DFT results

Crystal; Space group; Functional; Remark; Formation energy [eV/atom]
SrPbTa2O7; C2; r2SCAN; -; -2.83
Ga2NP; Cm; PBEsol; -; -0.26
InGa3BP5; R3m; HSE06; -; -0.26
CdGa2Se2Te2; P1; r²SCAN+rVV10; doubtful: it includes the strain energy of another functional's geometry; -0.57